The 119Sn Mössbauer spectrum of SrAuSn4 in Cmcm was studied in r²SCAN, where its mean isomer shift δ with respect to CaSnO3 or SnO2 equals 2.45 mm/s.
Within r²SCAN, Sn-119 Mossbauer data on intermetallic Ca3Co2Sn7 in Cmmm is found to have a mean isomer shift δ with respect to CaSnO3 or SnO2 of 2.13 mm/s.
Sn-119 Mossbauer data on intermetallic HfTiSn in P-62m was studied in r²SCAN, where its mean isomer shift δ with respect to CaSnO3 or SnO2 equals 1.65 mm/s.
Within r2SCAN+rVV10, Sn-119 Mossbauer data on Sn2SbSe in P4/mmm is found to have a mean isomer shift δ with respect to CaSnO3 or SnO2 of 3.02 mm/s.
The 119Sn Mössbauer spectrum of BeCdSn2As4 in I-4 was studied in r2SCAN+rVV10, where its mean isomer shift δ with respect to CaSnO3 or SnO2 equals 1.80 mm/s.
Within r²SCAN, Sn-119 Mossbauer data on intermetallic V12RhSn3 in Pmmm is found to have a mean isomer shift δ with respect to CaSnO3 or SnO2 of 1.46 mm/s.
The 119Sn Mössbauer spectrum of Ba2Pd4Sn3Ge in P-4m2 was studied in r²SCAN, where its mean isomer shift δ with respect to CaSnO3 or SnO2 equals 1.96 mm/s.
Within r²SCAN, the 119Sn Mössbauer spectrum of Co3InSn5 in C2/m is found to have a mean isomer shift δ with respect to CaSnO3 or SnO2 of 2.24 mm/s.
Within r²SCAN, Sn-119 Mossbauer data on intermetallic Ca2La3Sn4 in P2_1/c is found to have a mean isomer shift δ with respect to CaSnO3 or SnO2 of 1.95 mm/s.
Sn-119 Mossbauer data on intermetallic Ba2Au4InSn3 in P-4m2 was studied in r²SCAN, where its mean isomer shift δ with respect to CaSnO3 or SnO2 equals 2.02 mm/s.
Sn-119 Mossbauer data on intermetallic Ti2NiPdSn2 in Pm was studied in r²SCAN, where its mean isomer shift δ with respect to CaSnO3 or SnO2 equals 1.53 mm/s.
Within r2SCAN+rVV10, the 119Sn Mössbauer spectrum of Sn4SbTe2S in P2/m is found to have a mean isomer shift δ with respect to CaSnO3 or SnO2 of 3.23 mm/s.
Within r²SCAN, the 119Sn Mössbauer spectrum of Ca2Au4ZnSn3 in P-4m2 is found to have a mean isomer shift δ with respect to CaSnO3 or SnO2 of 1.80 mm/s.
Sn-119 Mossbauer data on intermetallic YAgSn3 in Pbcm was studied in r²SCAN, where its mean isomer shift δ with respect to CaSnO3 or SnO2 equals 2.31 mm/s.
Sn-119 Mossbauer data on gallium tin bromide Ga2Sn3Br8 in C2/m was studied in r2SCAN+rVV10, where its mean isomer shift δ with respect to CaSnO3 or SnO2 equals 4.04 mm/s.
Sn-119 Mossbauer data on intermetallic MgSn4 in P2_1/c was studied in r²SCAN, where its mean isomer shift δ with respect to CaSnO3 or SnO2 equals 2.31 mm/s.